YSc₂Pd₃ [#123]; vdW-DF3-opt2 (remark: doubtful: it includes the strain energy of another functional's geometry); E_f: -0.9 eV/atom
(100) SrCa₂Zn₂ surface [#139], t_film = 9.8 Å; TM; D(E) averaged from about 0.2 eV below to about 0.2 eV above EF: 0.900 states/eV per atom